Computed values

near-interface Ga dangling bond backed by three N, SiO$_2$ on the polar faces of Al$_{0.25}$Ga$_{0.75}$N, 0.6 Å into the Al0.25Ga0.75N from interface 1, the metal face, (0001), of Al0.25Ga0.75N against SiO2, total charge 0, reaction: among the atoms of Ga-H + H2O, a step that breaks Ga-H and O-H and forms Ga-O and H-H by RPBE (remark: one path at one site in one model; a more direct path may be much lower; not checked against measurements) → energy of the transition state relative to the neutral passivated site alone and H2O in the gas -0.44 eV